A Mg-for-In substitution (MgIn) in tetragonal Ag2InBS4 (I-4) (at the defect's most favorable μ limit) was studied in r²SCAN with HSE06 band edges, where its formation energy with Fermi level in mid gap equals 0.03 eV. Within r²SCAN, a pair made of a Sr-for-Hf substitution and a Sr-for-Hf substitution (SrHf–SrHf) in monoclinic HZO (Pc) (ordered arrangement of the alloy atoms) (remark: Sr_Hf–Sr_Hf(-4) can rearrange into a lower defect) is found to have a binding energy (positive if they attract) (Sr_Hf(-2) + Sr_Hf(-2) → Sr_Hf–Sr_Hf(-4)) of -0.72 eV. Within DD-RSH-CAM, an O vacancy defect (VO) in triclinic Hf7ZrO16 (P1) (1a position with (x, y, z) = (0.19, 0.55, 0.4)) is found to have a transition level above valence band (+2/+1) of 4.29 eV, a transition level below conduction band (+2/+1) of 2.67 eV, a transition level above valence band (+1/0) of 4.81 eV and a transition level below conduction band (+1/0) of 2.14 eV. Zr on Si's site next to a vacancy of O in α-quartz SiO2 (P3221) was studied in PBE0 (remark: Zr_Si–v_O(+2) may not be converged), where its transition level above valence band (+2/0) equals 3.69 eV.